First-principles data

Crystal	Symmetry	System	Functional	Result
SnSiO4	P21	N substituting for O (site 1 of 4), 1 in 16	DFT-PBEsol	lattice parameter a 5.414 Å; unit cell dimension b 4.225 Å; lattice parameter c 7.801 Å; ⟨dNN⟩ at the dopant site 1.735 Å; lattice volume change on a per-atom basis 1.253 %
LiAg2	P-3m1, #164	indium incorporated on the silver sublattice, 1/18 substitution	DFT-PBE	lattice parameter a 2.915 Å; lattice parameter c 6.999 Å; average of the 12 shortest interatomic distances from the doping site 2.940 Å; lattice volume change on a per-atom basis 1.456 %